Nb5Co (space group P2/m) / HISS / calculated band gap 0.00 eV
Mo2O8Zr (space group #31), -1.6% biaxial strain in the (001) plane / hybrid DFT (HSE06) / calculated smallest direct gap 4.778 eV
RhWZr2 (space group #123) / DFT-PBEsol / elastic Debye temperature 301.4 K
double perovskite Ba2NbO6Sc, at 4 GPa / DFT-PBEsol / calculated smallest direct gap 2.788 eV
Al2CoIr (space group #225) / hybrid DFT (HSE06) / volume 12.4 Å³ per atom
C15 Cr2Ta, +2.25% biaxial strain in the (111) plane, other dimensions held / PET-OMat-S (machine-learned potential) (remark: without LO-TO splitting) / top optical phonon 365 cm⁻¹
ordered Na0.5Li0.5AgSrS2 (space group #8) / BEEF-vdW / mean electron mass 0.24 electron masses
CsRbNa2Ti2O6 (space group Amm2), +2.4% uniaxial strain along [100] / hybrid DFT (HSE06) / calculated band gap 5.24 eV